Computed values

With r²SCAN+rVV10, we obtain for a short-circuited metal-ferroelectric-metal capacitor with (001)-oriented Pca21 Hf0.5Zr0.5O2 and IrAl(110) electrodes (8 cation planes thick, ordered alloy, CsCl-type IrAl strained to fit the film, abrupt single-domain model, polarization counted from cubic fluorite, polarized from bottom to top, with one O vacancy in the outermost layer at the bottom interface, one per 79 Å², neutral cell, planes counted from the interface that the polarization points away from) (remark: not checked against measurements) a density of states at the Fermi level in cation plane 1 of 0.058 per eV per cation, a density of states at the Fermi level in cation plane 2 of 0.0020 per eV per cation, a density of states at the Fermi level in cation plane 3 of 0.00014 per eV per cation, a density of states at the Fermi level in cation plane 4 of 1e-05 per eV per cation, a density of states at the Fermi level in cation plane 5 of 2.2e-05 per eV per cation and a density of states at the Fermi level in cation plane 6 of 0.00029 per eV per cation. Calculations on the etch step (*Ge)2(*GeH)SiH + HF(g) → (*Ge)(*GeH)SiHF + *GeH (HF breaking the Si-Ge back bond) on H-covered Si0.5Ge0.5(100) surface (2×1, 1 H on each dimer atom) (at the silicon atom that originally has one 1.49 Å Si-H bond and 2.38, 2.39 and 2.45 Å Si-Ge bonds, losing the 2.39 Å bond, 1.22 nm² per cell) with HSE06-D3(BJ)//r²SCAN+rVV10 (remark: not checked against measurements; one random arrangement of the alloy) yield an adsorption energy before reaction (negative if bound) of -0.19 eV and a reaction energy (from the separated reactants to the product) of -0.31 eV. Calculations on interstitial H at the 30° Shockley partial in Si (Fd-3m) (Burgers vector 1/6⟨112⟩, line along ⟨110⟩, glide plane (111), core structure: glide set, with its core atoms paired along the line, one defect per 15.4 Å of line) with HSE06 on r²SCAN geometries (remark: not checked against measurements) yield a most stable charge state (at the core, Fermi level at mid-gap) of 1 e, a most stable charge state (in the bulk, Fermi level at mid-gap) of 1 e, a transition level above the bulk valence band (+1/0, at the core) of 0.69 eV, a transition level above the bulk valence band (0/-1, at the core) of 0.87 eV and a transition level above the bulk valence band (+1/-1, in the bulk) of 0.81 eV. Calculations on the reaction Si(O)H(g) → SiO(g) + H(g) with CCSD(T)//ωB97X-D3(BJ) (remark: not checked against measurements) yield a bond dissociation energy at 0 K of 0.89 eV. Calculations on the gas-phase dissociative electron attachment e⁻ + MoO(acac) → Mo(acac) + O⁻ (acac: acetylacetonato) with B2GP-PLYP-D3(BJ)//ωB97X-D3(BJ) (remark: not checked against measurements; a ground state's spin is unsure) yield a thermochemical threshold energy at 0 K of 6.12 eV. With HSE06 on r²SCAN geometries, we obtain for the 3C polytype of SiC (F-43m) with tellurium substituting for 6.25% of the carbon at a dopant density of 3.0×10²¹ cm⁻³ (periodic charge-neutral doping, pristine r2SCAN lattice constants, SOC not included) (remark: this method missed its lab check) an optical effective mass (undoped host with as many electrons in rigid bands) of 0.452 m_e and a unscreened plasma energy (undoped host with as many electrons in rigid bands) of 4.29 eV. With ωB97M-V/C-PCM//B3LYP-D4, we obtain for the wet-etch step in which HF in water breaks the Si-O bond of the SiO2 cluster model Si(OSiH3)2(OCH3)-OSiH3 (3 extra explicit H2O, [etchant] = 1 M, associative pathway) (remark: this method missed its lab check) a Gibbs energy of the reactant complex relative to the separated reactants (25 °C) of 32.9 kJ/mol, a Gibbs energy of the first transition state relative to the separated reactants (Si-F forms and H transfer, 25 °C) of 72.2 kJ/mol, a Gibbs energy of the first intermediate relative to the separated reactants (adduct, 25 °C) of 63.6 kJ/mol, a Gibbs energy of the second intermediate relative to the separated reactants (adduct, 25 °C) of 47.6 kJ/mol and a Gibbs energy of the product complex relative to the separated reactants (25 °C) of 35.2 kJ/mol. With B2GP-PLYP-D3(BJ)//ωB97X-D3(BJ), we obtain for the gas-phase dissociation Co(CO)(NO)(NCMe) → Co(CO)(NCMe) + NO (NCMe: acetonitrile) (remark: not checked against measurements; the double hybrid and the other functionals disagree; spin-contaminated) a bond dissociation energy at 0 K of 0.71 eV. With HISS, we obtain for a Ga dangling bond (backed by three N) with added F near the interface of Al2SiO5 on GaN(0001) (0.8 Å into the GaN from interface 1, the Ga face, (0001), of GaN against Al2SiO5) (remark: one site in one model; shallow levels aren't counted; a lower structure may be missing; the passivant also bonds to other atoms) a stable charge across the gap of GaN of 0.00 e. Calculations on the gas-phase dissociative electron attachment e⁻ + GaBr3(OMe2) → GaBr3⁻ + Me2O with r²SCAN-D4//ωB97X-D3(BJ) (remark: not checked against measurements) yield a thermochemical threshold energy at 0 K of -1.18 eV. With ωB97M-V//ωB97X-D3(BJ), we obtain for gaseous W(CO)3⁺ (cation of: tricarbonyltungsten) a ground-state spin multiplicity of 2. With r²SCAN+rVV10, we obtain for the ligand transfer F* + SiCl4 → Cl* + SiFCl3, which hands Cl to a top Hf atom (originally bonded to 6 F) on HfF4 (100) surface (1.52 nm^2 surface supercell) a length of the new Cl-Hf bond in the product of 2.30 Å. Calculations on the reaction B-O + HCl → B-Cl + H-O of one molecule with one B-O bond in BPSG dielectric containing three boron and two phosphorus atoms per 14 silicon atoms (represented by Si28B6P4O75) (one representative 1.35 Å B–O bond in a 142° B–O–Si linkage, with 3 O ligands on the attacked B and 1 B and 1 Si on the leaving O) with r²SCAN+rVV10 (remark: this method missed its lab check on reaction energies; the glass is a bond-switching model) yield a reaction energy (from the free gas and the empty glass, negative if favourable) of 0.49 eV. Calculations on BaAg5 (P6/mmm) (relaxed using the r2SCAN functional) with r²SCAN + Boltzmann transport with a constant relaxation time (remark: this method missed its lab check on Hall coefficients for a constant mean free path; a component's sign depends on the scattering that is assumed; so anisotropic that a polycrystal's value can lie far from the mean) yield an ordinary weak-field Hall coefficient at 295 K (negative if electron-like) (field along a) of 0.784 ×10⁻¹⁰ m³/C, an ordinary weak-field Hall coefficient at 295 K (negative if electron-like) (field along c) of -4.93 ×10⁻¹⁰ m³/C and an ordinary weak-field Hall coefficient at 295 K (negative if electron-like) (averaged over directions) of -1.12 ×10⁻¹⁰ m³/C. Calculations on an O atom (bonded to 2 Ga and 1 Zn; 2.34 Å from the defect) at an O vacancy (charge +2; the missing O was bonded to 3 Ga; nearest metals Ga at 2.3 Å, Ga at 2.6 Å, Ga at 2.8 Å, Ga at 2.8 Å and Zn at 2.9 Å) in amorphous In-Ga-Zn oxide (In:Ga:Zn = 1:3:2) with HSE06 on r²SCAN geometries (remark: such values missed their lab check; a learned potential made the glass) yield a quadrupole coupling C_Q of ¹⁷O of 5.95 MHz. With ωB97X-D3(BJ), we obtain for the gas-phase silylation reaction SiH(CH3)3 + Si2H6 → CH3Si(CH3)2SiH3 + SiH4 a Si-Si distance (new bond in the first product) of 2.33 Å, a Si-Si Mayer bond order (new bond in the first product) of 0.93, a Hirshfeld charge on the Si at the reaction site in the first product of 0.29 e, a Si-H distance (new bond in the second product) of 1.48 Å, a Si-H Mayer bond order (new bond in the second product) of 0.96 and a Hirshfeld charge on the Si in the second product of 0.29 e. Calculations on the gas-phase reaction Rh(iPr-amd)(chd) + H2 → RhH(chd) + HiPr-amd (chd: 1,3-cyclohexadiene, iPr-amd: N,N'-diisopropylacetamidinato) with transition-state theory on CCSD(T)//PBE0-D3(BJ) (remark: not checked against measurements; the saddle lies below the separated products; oxidative addition wasn't searched) yield a log10 of the rate per molecule in s⁻¹ under 100 Pa of the co-reactant (200 °C) of -7.4, a log10 of the rate per molecule in s⁻¹ under 100 Pa of the co-reactant (300 °C) of -4.1 and a log10 of the rate per molecule in s⁻¹ under 100 Pa of the co-reactant (400 °C) of -1.8. Calculations on the gas-phase reaction GaMe2(NiPr2) → GaMe2(NHiPr) + propene with PBE0-D3(BJ) yield a magnitude of the transition state's imaginary frequency of 1195 cm-1, a C-H distance in the transition state (breaking bond) of 1.663 Å, a N-C distance in the transition state (breaking bond) of 1.545 Å and a N-H distance in the transition state (forming bond) of 1.171 Å. With RPBE ΔSCF on r²SCAN+rVV10 geometries, we obtain for an O atom (bonded to 2 O, and to Al of the surface) of intact adsorbed O3 on bare Al(111) slab (θ = 0.91 nm⁻²) (remark: not checked against measurements; at best metastable, as a reacted form is lower) a core-level O 1s binding-energy shift (relative to O bonded to 2 O in gaseous O3, after adding the adsorbate-free surface's work function) of -9.71 eV. With GGA-PBEsol, we obtain for the band of the antisymmetric N-C stretch of CH3 bonded to N (mixed with the skeletal bend at Al bonded to four N; one mode per cell) at the reacting site after the step SiMe3(NMe2) → SiMe3* + NMe2* on bare AlN(10-10) (supercell cross-section 0.9 nm²) (remark: not checked against measurements; the product may have lower forms) an infrared intensity (per cell, field normal to the surface) of 0.1 km/mol. Calculations on an ordered monolayer of the carboxylic acid C7H6O2 (R-COOH → RCOO* + ½ H2, R = phenyl) on bare TiN(100) (3.74 molecules per nm², 1 per cell) with BEEF-vdW on rev-vdW-DF2 geometries (remark: not checked against measurements) yield a reaction energy per molecule (from the uncoated surface and the gas, negative if favourable) of -2.34 eV and a work function of the uncoated surface of 3.15 eV. Calculations on a free-standing (100)-cut membrane of rutile-structured TiO2 (P42/mnm) comprising 6 cationic layers (2×2 surface unit cell, area 54 Å², H2O adsorbed on both sides, 3 on each) with LDA on r²SCAN+rVV10 geometries (remark: not checked against measurements; these methods wrongly put other TiO2 phases below rutile) yield an energy relative to the bulk rutile (P42/mnm) phase and free H2O at 0 K of -70.7 meV per cation. Calculations on an O atom (bonded to 2 Zr at 2.04 to 2.08 Å and 1 Hf at 2.15 Å; 1.9 Å into the orthorhombic Hf0.5Zr0.5O2 from the interface) in a stack of amorphous SiO2 with an orthorhombic Hf0.5Zr0.5O2(100) overlayer with PBEsol ΔSCF on HSE06 geometries (remark: atoms' shifts narrowly missed their lab check; one small model of the interface; the alloy is an ordered stand-in) yield a core-level O 1s binding-energy shift (relative to the mean line inside the orthorhombic Hf0.5Zr0.5O2) of -0.17 eV, an initial-state part of the O 1s shift (relative to the mean line inside the orthorhombic Hf0.5Zr0.5O2) of -0.21 eV and a final-state (screening) part of the O 1s shift (relative to the mean line inside the orthorhombic Hf0.5Zr0.5O2) of 0.04 eV. Calculations on C in place of N at the 180° domain wall on (21-30) in wurtzite AlN (an IDB* with a kink every 2½ cells, whose step moves those kinks, at +2% biaxial strain across the polar axis, charge -1, one defect per 82 Å² of wall) with LDA on r²SCAN+rVV10 geometries (remark: not checked against measurements) yield a barrier for the same area of wall without the defect of 0.779 eV. Calculations on the reaction C4H10O3P* + H* → BuPO3H2 at a full inhibitor layer of butylphosphonic acid (bound by BuPO3H2 + OH* → PC4H10O3* + H2O; 3.4 per nm²) on amorphous SiO2 surface bearing 4.1 OH groups per nm² (simulation cell cross-section 1.45 nm²) with optB88-vdW//r²SCAN+rVV10 (remark: r2SCAN+rVV10 missed its lab check on layers' densities and losses; one patch of a glass that a learned potential made; the slab has a lower form) yield an activation barrier of 2.03 eV. With r²SCAN-D4//PBE0-D3(BJ), we obtain for the gas-phase reaction Li(OAc) → Li + OAc (remark: not checked against measurements) a bond dissociation enthalpy at 298 K of 466.4 kJ/mol. With scalar-relativistic r²SCAN, we obtain for a neutral Se atom interacting with a neutral Cs atom in vacuum (lowest-energy spin-unrestricted solution found) a net number of unpaired spins (1.3 Å apart) of 1, a net number of unpaired spins (1.4 Å apart) of 1, a net number of unpaired spins (1.5 Å apart) of 1, a net number of unpaired spins (1.6 Å apart) of 1, a net number of unpaired spins (1.8 Å apart) of 1 and a net number of unpaired spins (2 Å apart) of 1. Calculations on a Zn atom (with a share of the trapped electrons; neighbours O at 2.01, 2.05 and 2.14 Å; nearest metal Ga at 2.42 Å; 3.24 Å from the defect) at interstitial H (charge -1; as a hydroxyl; nearest metals Zn at 2.4 Å, Zn at 2.6 Å, In at 2.8 Å, Zn at 3.2 Å and In at 3.3 Å) in amorphous InGaZnO4 of low density (5.53 g/cm³) with HSE06 on r²SCAN geometries (remark: such values missed their lab check; a learned potential made the glass; metals trap two of the electrons, and in HSE06 such forms are almost never as stable as charge +1; the sign means little, as η is near 1) yield a quadrupole coupling C_Q of ⁶⁷Zn of -28.8 MHz and a field-gradient asymmetry η of 0.85. Calculations on the loss of one H atom from adsorbed HCO to the Co/Si-terminated CoSi2(110) surface, leaving CO* and H* with harmonic transition-state theory on r²SCAN+rVV10//rev-vdW-DF2 (remark: the same calculation in rev-vdW-DF2 missed its lab check on barriers; the saddle is mainly another motion than the bond's breaking) yield a log10 of the forward rate constant in s⁻¹ (200 °C) of 6.0, a log10 of the forward rate constant in s⁻¹ (300 °C) of 7.3, a log10 of the forward rate constant in s⁻¹ (400 °C) of 8.3 and a log10 of the backward rate constant in s⁻¹ (300 °C, per site at unit coverages) of 0.5. With harmonic transition-state theory on r²SCAN+rVV10//rev-vdW-DF2, we obtain for the reaction HCl* → Cl* + H* on Ru(0001) (remark: the same calculation in rev-vdW-DF2 missed its lab check on barriers; no saddle was found on the path) a log10 of the forward rate constant in s⁻¹ (200 °C) of 11.5, a log10 of the forward rate constant in s⁻¹ (300 °C) of 11.9, a log10 of the forward rate constant in s⁻¹ (400 °C) of 12.1, a log10 of the backward rate constant in s⁻¹ (300 °C, per site at unit coverages) of -5.7 and a log10 of the reaction probability per collision from the gas (300 °C) of 0.0. With RPBE, we obtain for SiH4(ads) on bare cubic-phase TaN(100), distorted (molecular adsorption, coverage 0.65 nm⁻²) (remark: distant slab atoms move, so it may depend on the cell's size; the thin slab distorts; the surface is metastable, as it has a lower form; at best metastable, as a reacted form is lower in r2SCAN+rVV10) a shortest bond from adsorbate Si to surface N of 1.76 Å. With r²SCAN, we obtain for a random zinc-blende Zn0.667Be0.333Se alloy a mean Bader charge of Be of 1.64 e, a mean Bader charge of Zn of 0.83 e and a mean Bader charge of Se of -1.10 e.